Simulation summary

Pt on C's site in C (Fd-3m) (charge +1, 1 unpaired electron) was studied in HSE06 (remark: rough, as its electronic state depends on the k-points; the force constants are rough), where its Pt–C stretching force constant for the 4 nearest C neighbors equals 31.5 eV/Å².